DFT results

1. a free-standing (111) film of 5 cation layers cut from polar orthorhombic (Pca21) ZrO2, polar axis c, with 5 H2O taken up on each face per 46 Å² cell: r²SCAN on r²SCAN+rVV10 geometries (remark: not checked against measurements; some molecules are loosely bound and turn easily; sensitive to the arrangement of H) vacuum level of the positively polarized surface relative to the negatively polarized surface -2.07 eV